hydroxylated (0001) surface of hexagonal La2O3 with 10.0 OH groups per nm², surface O atom (bonded to H and 3 La; donating an H bond to F; 0.2 Å below the adsorbate-free surface's top heavy atom) beside reacted ClF3 (split into ClF2 (on La) and F (on La)), 0.83 nm⁻² coverage | r2SCAN ΔSCF on r2SCAN+rVV10 geometries (remark: its lab check passed, but had no case like this; one of several forms of this termination; the surface is metastable, as it has a lower form; the substrate's O line converged slowly; other products may be lower; a little less sure, as it converged slowly) | oxygen 1s core-electron binding energy shift (ΔCEBE) from the same level in the substrate 1.77 eV | O 1s core-level shift from the substrate line (final-state part only) 1.29 eV
bare Ti(0001) slab, O atom (in OH; bonded to H, and to 3 Ti of the surface) of reacted acetic acid (split into C2H3O (on Ti) and OH (on Ti)), 0.84 nm⁻² coverage | RPBE ΔSCF on r2SCAN+rVV10 geometries (remark: not checked against measurements; other products may be lower) | O 1s BE shift (adsorbate-free surface WF added, ref. O bound to H and C in AcOH gas) -2.99 eV